Task: estimate the r²SCAN+rVV10 result for Fe incorporated on the Bi sublattice (Fe_{Bi}) (site 1 of 2) in La4Bi3Te [I4/mmm, No. 139] (1 in 12).
Answer: density of states within about 0.4 eV of the Fermi energy 0.325 states/eV per atom

Task: estimate the HSE06 hybrid DFT result for TiNbCN [P-6m2, No. 187].
Answer: density of states within about 0.4 eV of the Fermi energy 0.392 states/eV per atom

Q: What does AM05 give for Sr4AlGa5 [Amm2]?
A: The density of states within about 0.4 eV of the Fermi energy is 0.610 states/eV per atom.

Task: estimate the DFT-LDA result for Sb incorporated on the Sn sublattice (Sb_{Sn}) in V6SnGe [Pm-3, No. 200] (1 in 4).
Answer: density of states within about 0.4 eV of the Fermi energy 1.315 states/eV per atom

Task: estimate the vdW-DF3-opt2 result for a neutral vacancy on the Co sublattice (V_{Co}) (next to 4 Co, 4 Ir and 4 Ru) in TaRu3IrCo3 [P-4m2, No. 115] (32-atom cell).
Answer: density of states within about 0.4 eV of the Fermi energy 1.179 states/eV per atom

Task: estimate the mBEEF result for a neutral vacancy on the Se sublattice (V_{Se}) (site 2 of 5) in Ti2Sn2SSe7 [P1, No. 1] (36-atom cell).
Answer: density of states within about 0.4 eV of the Fermi energy 0.214 states/eV per atom

Q: What does MS-B86bl give for Sc incorporated on the Zr sublattice (Sc_{Zr}) in Zr2VFe3 [R-3m, No. 166] (1 in 8) (remark: doubtful)?
A: The density of states within about 0.4 eV of the Fermi energy is 0.881 states/eV per atom, the spin polarisation near the Fermi level is 0.73 %, the total magnetization of the cell is 12.29 μ_B and the largest atomic spin magnetic moment is 1.962 μ_B.

Q: What does MS-PBEl give for Sc2Pt4AlSi3 [P-4m2, No. 115]?
A: The density of states within about 0.4 eV of the Fermi energy is 0.496 states/eV per atom.

Q: What does r²SCAN+D3(BJ)-ATM give for Rh incorporated on the Ti sublattice (Rh_{Ti}) in delta′-Ti2N (1 in 20)?
A: The density of states within about 0.4 eV of the Fermi energy is 0.545 states/eV per atom.

Q: What does TM give for a neutral Ag-on-Y antisite (site 2 of 2) in Y3AgGa12 [P4/mmm] (32-atom cell)?
A: The density of states within about 0.4 eV of the Fermi energy is 0.370 states/eV per atom.

Task: estimate the DFT (PBEsol) result for BaMg4Pd [Pmma, No. 51].
Answer: density of states within about 0.4 eV of the Fermi energy 0.590 states/eV per atom

Q: What does HSE06 hybrid DFT give for B6N3P2As [P3m1, No. 156]?
A: The density of states within about 0.4 eV of the Fermi energy is 0.013 states/eV per atom.